Formula & Symmetry & Method & Lowest optical phonon at the zone centre (negative if imaginary) [cm⁻¹] \\
\hline
Au4PdY & R3m & SevenNet-0 (machine-learned potential) & -38.02 \\
Ir4Co3 & I4/mmm & MACE-MPA-0 (machine-learned potential) & 65.28 \\